surface reaction MoO2Br2_ads → MoO2Br_ads + Br_ads on Mo(321) with 12.6 × 10¹⁴ cm⁻² of preadsorbed NH, simulation cell of 1.11 nm² in the surface plane
functional: rev-vdW-DF2
remark: this method missed its lab check on clean surfaces' barriers
transition-state level on the energy profile, with the gas-phase reactant as zero: -3.50 eV

the reaction CH3CH2I* → CH3CHI* + H* on Ir(111) precovered with 2.9 CH2CHCH2 per nm², 1.03 nm² cell
functional: RPBE//rev-vdW-DF2
remark: the layer rearranges into a higher form than its reference, and a lower one may exist; any barrier to entering the layer is left out
transition-state level on the energy profile, with the gas-phase reactant as zero: 2.16 eV

reaction Rh(C2H4)2(Cp)* → Rh(C2H4)2* + (Cp)* on Rh(111) precovered with 10.2 O per nm², simulation cell of 1.57 nm² in the surface plane
functional: rev-vdW-DF2
remark: this method missed its lab check on clean surfaces' barriers; the barrier may be too high, as the path starts above the reactants' lowest state; DFT didn't follow the whole path
transition-state level on the energy profile, with the gas-phase reactant as zero: 0.31 eV

reaction CH3CH(CH3)OH* → CH3CH(CH3)O* + H* on Ru(0001) precovered with 0.6 p-cymene per nm², 1.59 nm² cell, cymene: p-cymene
functional: r2SCAN+rVV10//rev-vdW-DF2
remark: the same calculation in rev-vdW-DF2 missed its lab check on clean surfaces' barriers; any barrier to entering the layer is left out
transition-state level on the energy profile, with the gas-phase reactant as zero: -0.33 eV